Simulation summary

Formula & Space group & Method & Remark & Semilocal EA [eV] & Semilocal ionization energy [eV] \\
\hline
rhombohedral BiInSe$_{3}$ (0001) & R3m, no. 160 & r²SCAN+rVV10 & from the mean of two unlike faces & 4.94 & 5.83 \\